First-principles data

## Ag2CuAsSe4 (I-4)
HSE06 results
formation energy: -0.19 eV per atom

## Ga₂GeS (No. 122)
PBEsol results
formation energy: -0.31 eV per atom

## CrMgBa₂O₆ (No. 225)
PBEsol results
formation energy: -2.48 eV per atom

## K3Li3P2 (R-3m)
GAM results
remark: doubtful: it includes the strain energy of another functional's geometry
formation energy: -0.16 eV per atom

## Sn₂O₃ (tin sesquioxide) (No. 14)
r2SCAN+rVV10 results
formation energy: -1.64 eV per atom

## Bi3SbO2Se4 (Cm)
MACE-MPA-0+D3(BJ) (machine-learned potential) results
formation energy: -0.73 eV per atom

## Sc₇ZrSb₄ (No. 121)
r2SCAN+SOC results
formation energy: -0.90 eV per atom

## SnAuBa (No. 187)
LDA results
formation energy: -0.73 eV per atom

## Ta2NbMn3Co3Ga3 (Imm2)
LDA results
remark: doubtful: it includes the strain energy of another functional's geometry
formation energy: -0.32 eV per atom

## Al₅PtCu₄ (No. 123)
rSCAN results
remark: doubtful: it includes the strain energy of another functional's geometry
formation energy: -0.34 eV per atom

## MoV₃S₅Se₃ (No. 156)
HSE06+D3(BJ) results
formation energy: -1.01 eV per atom

## BiCd₃ClI₂ (No. 6)
LDA+SOC results
formation energy: -0.52 eV per atom